Computed values

Crystal; Symmetry; System; Theory; Remark; Surface energy [J/m2]
trigonal WTiC; No. 156; (11-20) surface, 7.5 Å slab; DFT (PBEsol); doubtful: it includes the strain energy of another functional's geometry; 3.6